According to optB88-vdW//rev-vdW-DF2, an adlayer of HfCp on Hf/N-terminated HfN(100) (A = 1.03 nm²) (remark: not checked against measurements; the program warned about an electronic state) has a mean formation energy per adsorbate (4.9 per nm², against Hf(s), CH4(g) and H2(g)) of 4.47 eV.
At the optB88-vdW//rev-vdW-DF2 level, H/NiSi(111) adlayer system with atomic H on the mixed Ni/Si termination (A = 1.16 nm²) (remark: not checked against measurements) shows a mean formation energy per adsorbate (18.1 per nm², against H2(g)) of -0.03 eV.
At the r²SCAN+rVV10//rev-vdW-DF2 level, TiN(100) slab with N/Ti termination and a CH3C adsorbate layer (A = 1.07 nm²) (remark: not checked against measurements) shows a mean formation energy per adsorbate (0.9 per nm², against CH4(g) and H2(g)) of 3.13 eV, a mean formation energy per adsorbate (1.9 per nm², against CH4(g) and H2(g)) of 3.13 eV, a mean formation energy per adsorbate (3.7 per nm², against CH4(g) and H2(g)) of 3.12 eV, a mean formation energy per adsorbate (4.7 per nm², against CH4(g) and H2(g)) of 3.15 eV, a mean formation energy per adsorbate (5.6 per nm², against CH4(g) and H2(g)) of 3.16 eV and a mean formation energy per adsorbate (6.5 per nm², against CH4(g) and H2(g)) of 3.19 eV.
According to optB88-vdW//rev-vdW-DF2, an adlayer of acac on Rh(211) (1.78 nm² cell, acac: acetylacetonate) (remark: not checked against measurements; a forced packing, past saturation) has a mean formation energy per adsorbate (4.5 per nm², against CH4(g), H2O(g) and H2(g)) of 4.69 eV.